According to HSE06, Pb$_3$BeSSe$_3$ (space group Cm) has an avg. NN distance at the Be site (6 neighbors) of 2.712 Å.